First-principles data

Crystal  System  Theory  Remark  Adsorption energy for molecular (undissociated) adsorption, negative if favorable [eV]
bare Mo(110)  H2 adsorbed on a full inhibitor layer of benzenethiol (bound by PhSH → C6H5S* + ½ H2; 2.0 per nm²), 1.54 nm² cell  RPBE//r²SCAN+rVV10  r2SCAN+rVV10 missed its lab check on layers' densities and losses; includes a rearrangement of the surface  0.13